HSE06 gives Pt₃Th₃Sb₄ (I4̄3d, No. 220) a calculated band gap of 1.4 eV. r2SCAN predicts that Pt₃Pr (Pm3̄m, No. 221) has a volume of 18 Å³/atom.